Within DFT-PBEsol, the Al-Co-Pt-Ni compound Al8CoPtNi2 (C2/m) (remark: doubtful: the cell and its end members may not have kept one structure) is found to have a formation energy referenced to the Cmmm phases of Al4PtNi and Al4CoNi of 24.06 meV atom⁻¹.